Calculated properties

According to transition-state theory on HSE06-D3(BJ)//r²SCAN+rVV10, the reaction O-[C3H9Si]* + SiH2I2 → O-SiH2I* + [C3H9Si]I at a full inhibitor layer of (dimethylamino)trimethylsilane (bound by SiMe3(NMe2) + H* → SiC3H9* + C2H7N; 2.8 per nm²) on amorphous SiO₂ with 4.1 OH/nm² (1.45 nm² supercell, gas pressure 10 Pa) (remark: not checked against measurements; one patch of a glass that a learned potential made; the slab has a lower form; with estimated vibrations) has a log10 of the rate constant of the reaction from the adsorbed state in s⁻¹ (400 °C) of -5.3.

At the transition-state theory on optB88-vdW//r²SCAN+rVV10 level, the reaction O-[C6H15Si]* + HfCl4 → O-HfCl3* + [C6H15Si]Cl at a full inhibitor layer of butyl(dimethylamino)dimethylsilane (bound by SiMe2(nBu)(NMe2) + H* → SiC6H15* + C2H7N; 2.5 per nm²) on amorphous HfO₂ with 6.7 OH/nm² (1.19 nm² supercell, gas pressure 10 Pa) (remark: not checked against measurements; one patch of a glass that a learned potential made; with estimated vibrations) shows a log10 of the rate constant of the reaction from the adsorbed state in s⁻¹ (250 °C) of -10.0.